## Cmcm Hf3AlN(001) on Cm B4C(010)
r²SCAN+rVV10 results
closest atomic contact across the interface: 1.44 Å
interface dipole potential step ΔV: -0.525 eV

## cubic Co₂MnSi(110)/cubic LiBr(110), fit 2
r²SCAN+rVV10 results
closest atomic contact across the interface: 2.58 Å
interface dipole potential step ΔV: 0.899 eV

## P-3m1 SiTe2(0001) on P63/mmc BN(0001)
r²SCAN+rVV10 results
closest atomic contact across the interface: 3.61 Å
interface dipole potential step ΔV: 0.276 eV

## R-3m Bi(01-12) on Fm-3m CaSe(100)
r²SCAN+rVV10 results
closest atomic contact across the interface: 3.51 Å
interface dipole potential step ΔV: 0.439 eV

## B2 HoRh(110)/rock-salt KI(100)
r²SCAN+rVV10 results
closest atomic contact across the interface: 3.21 Å
interface dipole potential step ΔV: 1.34 eV

## tetragonal Ta₂Ni(110)/tetragonal SnO₂(101)
r²SCAN+rVV10 results
closest atomic contact across the interface: 1.92 Å
interface dipole potential step ΔV: -1.49 eV

## P6/mmm TaB2(10-12) on F-43m BP(100), fit 2
r²SCAN+rVV10 results
closest atomic contact across the interface: 1.96 Å
interface dipole potential step ΔV: -0.618 eV

## Fm-3m InTe(100) on Fm-3m KCl(100), fit 2
r²SCAN+rVV10 results
closest atomic contact across the interface: 3.07 Å
interface dipole potential step ΔV: 0.701 eV